DFT results

A neutral Co interstitial in Y2CoNiB2N2 (P-4m2) (32-atom cell) was studied in GGA-PBEsol, where its largest displacement of a host atom equals 1.471 Å.
Within PET-OMat-S (machine-learned potential), W5RuIr4 (P4/mmm) is found to have a GH of 168.4 GPa, a modulus of elasticity (Hill average) of 429.7 GPa, an elastic stiffness constant C11 of 622.4 GPa, an elastic stiffness constant C12 of 102.7 GPa, an elastic stiffness constant C13 of 223.7 GPa and an elastic stiffness constant C33 of 527.9 GPa.
Within PET-MAD-S 1.6 (machine-learned potential), the neutral B vacancy (V_B) in Y2Pt2Pd4B (I4/mmm) (36-atom cell, from the pure elements) is found to have a defect formation energy of 0.56 eV.
Within GGA-PBEsol, the (110) surface of SrPbSe2 (P4/mmm) (9.2 Å film) (remark: doubtful) is found to have a surface energy γ of 0.28 J/m^2.
CaCuSn (Pnma) was studied in HSE, where its density of states within about 0.4 eV of the Fermi energy equals 0.346 states/eV per atom.
Within MACE-MPA-0+D3(BJ) (machine-learned potential), Sn incorporated on the Al sublattice (Sn_Al) (site 1 of 2) in Ga3Al4P7 (Imm2) (1 in 8) is found to have a substitution energy of 1.37 eV.
Within BEEF-vdW, the (101) surface of Hf4TiZn5 (P4/mmm) (12.6 Å film) (remark: doubtful: it includes the strain energy of another functional's geometry) is found to have a surface energy γ of 1.97 J/m^2.
A sheet of MnGeS4 (C2/m) (2 layers) was studied in HSE, where its largest atomic spin magnetic moment equals 3.375 μB.
Within r²SCAN, As substituting for Si (10-fold site) in Co2AuSi4 (R-3m) (1 in 16) is found to have a substitution energy of 0.70 eV.
Cl incorporated on the B sublattice (Cl_B) (9-fold site) in Nb3B4 (C2/m) (1 in 20) was studied in r²SCAN, where its substitution energy equals 5.39 eV.
Within HSE, the (100) surface of RbKBi2O4 (C2) (13.1 Å film) is found to have an E_vac − E_CBM of 2.44 eV.
Within HSEsol, ordered In0.5Al0.5Se (001) (C2/c) (17.2 Å film) is found to have an E_vac − E_VBM of 5.24 eV.